First-principles data

1. CuHgBeGaTe₄ (I-4, No. 82): r2SCAN crystal density 6.36 g cm⁻³, atomisation energy per atom 2.81 eV atom⁻¹
2. ThNiGe (P63/mmc): r2SCAN crystal density 10.04 g cm⁻³, formation energy with respect to competing phases 6 meV atom⁻¹, atomisation energy per atom 5.63 eV atom⁻¹, D(EF) 0.40 per eV per atom
3. Rb₄NaLi₃O₄ (Cm, No. 8): r2SCAN+rVV10 crystal density 3.69 g cm⁻³, formation energy with respect to competing phases 38 meV atom⁻¹, atomisation energy per atom 3.18 eV atom⁻¹
4. Li2NdAgOTeS (Pmmn): r2SCAN+rVV10 crystal density 5.50 g cm⁻³, formation energy with respect to competing phases 52 meV atom⁻¹
5. Sc₃CdB₄Sb₂ (P-3m1, No. 164): r2SCAN crystal density 5.40 g cm⁻³, atomisation energy per atom 4.91 eV atom⁻¹, D(EF) 0.518 per eV per atom
6. ScIn(PO₄)₂ (I-4m2, No. 119): r2SCAN crystal density 4.50 g cm⁻³, formation energy with respect to competing phases 17 meV atom⁻¹, atomisation energy per atom 5.68 eV atom⁻¹
7. In₂WO₄ (Fd-3m, No. 227): r2SCAN crystal density 6.10 g cm⁻³, formation energy with respect to competing phases 178 meV atom⁻¹, atomisation energy per atom 5.06 eV atom⁻¹
8. YThSi₂ (C2/c, No. 15): r2SCAN crystal density 6.75 g cm⁻³, formation energy with respect to competing phases 38 meV atom⁻¹, atomisation energy per atom 5.62 eV atom⁻¹, D(EF) 0.63 per eV per atom
9. ZrZnSb2 (Pmmn): r2SCAN crystal density 7.42 g cm⁻³, formation energy with respect to competing phases 7 meV atom⁻¹, atomisation energy per atom 3.54 eV atom⁻¹, D(EF) 0.38 per eV per atom
10. LuHf₂TiRu₂Ir₂ (R-3m, No. 166): r2SCAN crystal density 14.37 g cm⁻³, formation energy with respect to competing phases 76 meV atom⁻¹, atomisation energy per atom 6.94 eV atom⁻¹, D(EF) 0.74 per eV per atom
11. BaZn₃Al₂ (Pnma, No. 62): r2SCAN crystal density 5.23 g cm⁻³, formation energy with respect to competing phases 24 meV atom⁻¹, atomisation energy per atom 2.52 eV atom⁻¹, D(EF) 0.29 per eV per atom
12. MnPdHg (Cc, No. 9): r2SCAN crystal density 11.83 g cm⁻³, atomisation energy per atom 2.82 eV atom⁻¹, D(EF) 0.334 per eV per atom
13. YRhAgSi (Cmcm, No. 63): PBEsol crystal density 7.37 g cm⁻³, formation energy with respect to competing phases 45 meV atom⁻¹, D(EF) 0.53 per eV per atom
14. Sc₅Ta₃B₄C₆ (P3m1, No. 156): r2SCAN crystal density 7.28 g cm⁻³, formation energy with respect to competing phases 62 meV atom⁻¹, atomisation energy per atom 7.15 eV atom⁻¹, D(EF) 0.26 per eV per atom
15. TiSn3O5 (Pmc21): r2SCAN crystal density 5.74 g cm⁻³, formation energy with respect to competing phases 72 meV atom⁻¹, atomisation energy per atom 5.16 eV atom⁻¹
16. KMg3SbTe2 (P63/mmc): r2SCAN crystal density 3.49 g cm⁻³, formation energy with respect to competing phases 10 meV atom⁻¹, atomisation energy per atom 2.79 eV atom⁻¹
17. NbO₂F (P3₁21, No. 152): r2SCAN+rVV10 crystal density 4.01 g cm⁻³, formation energy with respect to competing phases -18 meV atom⁻¹, atomisation energy per atom 6.45 eV atom⁻¹; vs experiment: NbO2F (Pm-3m): density = 4 g/cm³
18. TaW5Si2 (Pmma): r2SCAN crystal density 15.74 g cm⁻³, formation energy with respect to competing phases 86 meV atom⁻¹, atomisation energy per atom 7.28 eV atom⁻¹, D(EF) 0.26 per eV per atom
19. Sr₂La₅O₃N₄ (I4/mmm, No. 139): r2SCAN+rVV10 crystal density 6.47 g cm⁻³, formation energy with respect to competing phases 27 meV atom⁻¹, atomisation energy per atom 6.01 eV atom⁻¹, D(EF) 0.16 per eV per atom
20. HgBe₇Te₈ (P3m1, No. 156): r2SCAN+rVV10 crystal density 5.58 g cm⁻³, formation energy with respect to competing phases 35 meV atom⁻¹, atomisation energy per atom 3.37 eV atom⁻¹
21. Rh₂Ga₃As₄ (P-4m2, No. 115): r2SCAN+rVV10 crystal density 6.43 g cm⁻³, atomisation energy per atom 3.94 eV atom⁻¹, D(EF) 0.453 per eV per atom
22. Ti₂V₁₀W₃Ag₅ (P4/mmm, No. 123): r2SCAN crystal density 9.34 g cm⁻³, atomisation energy per atom 4.73 eV atom⁻¹, D(EF) 0.994 per eV per atom
23. Pb₁₅NiS₃₂ (I4, No. 79): HSEsol crystal density 6.34 g cm⁻³, formation energy with respect to competing phases 55 meV atom⁻¹
24. BaSrScGaSnO₃ (P4/nmm, No. 129): r2SCAN crystal density 5.46 g cm⁻³, formation energy with respect to competing phases 59 meV atom⁻¹, atomisation energy per atom 5.23 eV atom⁻¹, D(EF) 0.06 per eV per atom